Calculated properties

Calculations on an O atom (bonded to 2 In and 1 Ga; to 1 In and 2 Ga without the defect; 3.38 Å from the defect) at interstitial H (charge -1; as a hydroxyl; nearest metals Ga at 2.3 Å, In at 2.4 Å, Ga at 2.4 Å, Ga at 2.6 Å and In at 3.0 Å) in non-crystalline InGaZnO$_4$ with LAK on r²SCAN geometries (remark: such values missed their lab check; a learned potential made the glass; metals trap two of the electrons, and in HSE06 such forms are almost never as stable as charge +1; includes a lasting rearrangement of the glass; the sign means little, as η is near 1) yield a quadrupole coupling C_Q of ¹⁷O of 4.77 MHz.